Computed values

At the TASK on r2SCAN geometries level, Ti-doped 3C-SiC (F-43m) with 6.25% of the C sites substituted (3.0×10²¹ cm⁻³) (ordered doping, neutral 3m-symmetry centers, lattice parameters constrained to undoped r2SCAN values, excluding spin-orbit coupling) (remark: not checked against measurements; the valence band edge is ill-defined) shows a calculated mean energy of the second-lowest impurity band in the gap relative to the VBM of 1.27 eV, a calculated lower band edge of the next-to-lowest impurity band in the gap, above EV of 1.11 eV, a calculated top of the second-lowest impurity band in the gap above the valence band edge of 1.47 eV, an occupancy of the second-lowest band of impurity states in the forbidden gap of 100 %, a fraction on the titanium atom of the second-lowest impurity band in the gap of 47 % and a weight on atoms neighboring Ti of the second-lowest impurity band in the band gap of 21 %.
According to HSE06 on r2SCAN geometries, In2O3 (Ia-3) with Se on 4.17% of the O sites (1.9×10²¹ cm⁻³) (periodic array of neutral dopants, at the undoped r2SCAN lattice, no spin-orbit coupling) (remark: not checked against measurements) has a calculated mean energy of the second-lowest impurity band in the gap relative to the VBM of 0.89 eV, a calculated lower band edge of the next-to-lowest impurity band in the gap, above EV of 0.88 eV, a calculated top of the second-lowest impurity band in the gap above the valence band edge of 0.93 eV, an occupancy of the second-lowest band of impurity states in the forbidden gap of 100 %, a fraction on the selenium atom of the second-lowest impurity band in the gap of 34 % and a weight on atoms neighboring Se of the second-lowest impurity band in the band gap of 8 %.
At the LAK on r2SCAN geometries level, MgZnO2(Pmc21):Sn_Mg 12.5%, 2.6×10²¹ cm⁻³ (ordered alloy supercell, periodic charge-neutral doping, pristine r2SCAN lattice constants, SOC not included) (remark: not checked against measurements; the host is distorted throughout the cell) shows a calculated mean energy of the second-lowest impurity band in the gap relative to the VBM of 1.53 eV, a calculated lower band edge of the next-to-lowest impurity band in the gap, above EV of 1.07 eV, a calculated top of the second-lowest impurity band in the gap above the valence band edge of 1.69 eV, an occupancy of the second-lowest band of impurity states in the forbidden gap of 100 %, a fraction on the tin atom of the second-lowest impurity band in the gap of 31 % and a weight on atoms neighboring Sn of the second-lowest impurity band in the band gap of 52 %.